DFT results

1. D022 Al3Ta(100) slab, thickness t = 3.9 Å: PBE density of states within about 0.2 eV of the Fermi level 1.016 states/eV per atom
2. CoNiSi2, (010) film, about 12 Å thick (on the ordered crystal's own axes), with Ir for the outermost Co: PBE density of states within about 0.2 eV of the Fermi level 0.438 states/eV per atom
3. AgMg(10-10) slab (R-3m), thickness t = 5.2 Å: PBEsol (remark: doubtful) density of states within about 0.2 eV of the Fermi level 0.430 states/eV per atom
4. Hg, (001) film, about 8 Å thick, with Zn for the outermost Hg: WC (remark: doubtful) density of states within about 0.2 eV of the Fermi level 0.282 states/eV per atom
5. Al2Ru6Nb3Ti(10-10) slab (P-3m1), thickness t = 7.5 Å: PBEsol density of states within about 0.2 eV of the Fermi level 0.692 states/eV per atom
6. WGeSi (Cmmm), (010) surface, 12.1 Å film: r2SCAN density of states within about 0.2 eV of the Fermi level 0.394 states/eV per atom
7. CuPtO2(110) slab (Pmna), thickness t = 9.9 Å: PBE density of states within about 0.2 eV of the Fermi level 0.608 states/eV per atom
8. NbMoWS6 (P1), sheet, 1 layer: PBEsol density of states within about 0.2 eV of the Fermi level 0.412 states/eV per atom